DFT results

Within PET-OMat-S (machine-learned potential), LiZnSeH (R-3m) is found to have a formation energy of -0.57 eV/atom.